alpha-aluminum oxide (space group R-3c), Au substitutional on Al, charge 0, spin 1, about C3 symmetry, nucleus: O with 3 Al at 1.82 to 1.95 Å and 1 Au at 2.06 Å, 2.06 Å from the atom with the most spin, mean of 3 alike by PBEsol on HSE06 geometries => isotropic ¹⁷O hyperfine coupling a -28.6 MHz, axial ¹⁷O hyperfine coupling b (A∥ = a + 2b) -13.8 MHz, quadrupole coupling eQVzz/h of ¹⁷O -3.69 MHz, net spin on the atom (in its Voronoi cell) 0.160 electrons
baddeleyite-type hafnia, Nb substitutional on Hf next to a Sn substitutional on Hf, charge -2, spin 1/2, about C1 symmetry, nucleus: O with 1 Hf at 2.01 Å, 1 Nb at 2.02 Å and 1 Sn at 2.25 Å, 2.02 Å from the atom with the most spin by hybrid DFT (HSE06) => isotropic ¹⁷O hyperfine coupling a 4.29 MHz, axial ¹⁷O hyperfine coupling b (A∥ = a + 2b) -5.06 MHz, quadrupole coupling eQVzz/h of ¹⁷O 2.02 MHz, field-gradient asymmetry η 0.34, net spin on the atom (in its Voronoi cell) 0.041 electrons, net p spin on the atom (in its PAW sphere) 0.009 electrons
magnesium oxide (MgO), N substitutional on O next to a Mg monovacancy, charge +1, spin 1, about Cs symmetry, nucleus: O with 6 Mg at 2.07 to 2.15 Å, 3.95 Å from the atom with the most spin, mean of 2 alike by hybrid DFT (HSE06) => isotropic ¹⁷O hyperfine coupling a -0.58 MHz, axial ¹⁷O hyperfine coupling b (A∥ = a + 2b) -0.41 MHz, quadrupole coupling eQVzz/h of ¹⁷O 0.54 MHz, field-gradient asymmetry η 0.86, net spin on the atom (in its Voronoi cell) 0.003 electrons, net p spin on the atom (in its PAW sphere) 0.002 electrons
HZO (HfZrO4) (space group Pc), Sc substitutional on Hf next to H in an interstitial position, polar orthorhombic phase, Hf and Zr in alternate (001) planes, charge +1, spin 1/2, about C1 symmetry, nucleus: O with 2 Zr at 2.04 to 2.14 Å and 1 Hf at 2.15 Å, 2.77 Å from the atom with the most spin by r²SCAN on HSE06 geometries (remark: in a test radical the isotropic part was over 25% off the all-electron value) => isotropic ¹⁷O hyperfine coupling a -5.43 MHz, axial ¹⁷O hyperfine coupling b (A∥ = a + 2b) -4.63 MHz
monoclinic zirconium dioxide (space group P2_1/c), Ca substitutional on Zr next to a Ta substitutional on Zr, charge -2, spin 1/2, about C1 symmetry, nucleus: O with 3 Zr at 2.10 to 2.31 Å and 1 Ta at 2.24 Å, 2.24 Å from the atom with the most spin by r²SCAN on HSE06 geometries (remark: in a test radical the isotropic part was over 25% off the all-electron value) => isotropic ¹⁷O hyperfine coupling a -3.23 MHz, axial ¹⁷O hyperfine coupling b (A∥ = a + 2b) -3.50 MHz
zinc oxide (ZnO), Ag substitutional on Zn next to a N substitutional on O, charge 0, spin 1, about C1 symmetry, nucleus: O with 3 Zn at 1.95 to 1.96 Å and 1 Ag at 2.15 Å, 3.57 Å from the atom with the most spin by PBEsol on HSE06 geometries (remark: the ground state is unsure) => isotropic ¹⁷O hyperfine coupling a -8.45 MHz, axial ¹⁷O hyperfine coupling b (A∥ = a + 2b) -8.24 MHz, quadrupole coupling eQVzz/h of ¹⁷O -0.86 MHz, net spin on the atom (in its Voronoi cell) 0.134 electrons
alpha-quartz silica, Ga substitutional on Si next to Cu in an interstitial position, charge -1, spin 1/2, about C1 symmetry, nucleus: O with 2 Si at 1.62 Å, 3.0 Å from the atom with the most spin by hybrid DFT (HSE06) (remark: this charge is never the stable one) => isotropic ¹⁷O hyperfine coupling a -17.9 MHz, axial ¹⁷O hyperfine coupling b (A∥ = a + 2b) -1.85 MHz, quadrupole coupling eQVzz/h of ¹⁷O -5.62 MHz, field-gradient asymmetry η 0.11, net spin on the atom (in its Voronoi cell) 0.022 electrons, net s spin on the atom (in its PAW sphere) 0.002 electrons
zircon-type hafnium silicate, La substitutional on Hf next to a Si-on-Hf antisite, charge -2, spin 1/2, about C1 symmetry, nucleus: O with 2 Si at 1.64 to 1.77 Å and 1 La at 2.41 Å, 1.77 Å from the atom with the most spin by PBEsol on HSE06 geometries => isotropic ¹⁷O hyperfine coupling a -43.9 MHz, axial ¹⁷O hyperfine coupling b (A∥ = a + 2b) -8.45 MHz, quadrupole coupling eQVzz/h of ¹⁷O -4.76 MHz, net spin on the atom (in its Voronoi cell) 0.056 electrons